DFT results

According to r²SCAN+U, Na$_4$Li$_6$Cr$_5$F$_{24}$ (P$\bar{4}$, No. 81) (remark: the magnetic order is undecided) has a magnetic moment of 0.41 Bohr magnetons per atom.